Simulation summary

Q: What does LAK on r2SCAN geometries give for an O atom (bonded to 2 Ga and 2 Zn; 2.75 Å from the defect) at interstitial H (charge -1; as H on metal; nearest metals Zn at 1.7 Å, Zn at 1.8 Å, Ga at 3.0 Å, Ga at 3.0 Å and Zn at 3.2 Å) in amorphous InGaZnO4 (remark: such values missed their lab check; a learned potential made the glass; usually not the lowest form at this charge)?
A: The electric quadrupole coupling constant C_Q of the O-17 nucleus is 1.74 MHz.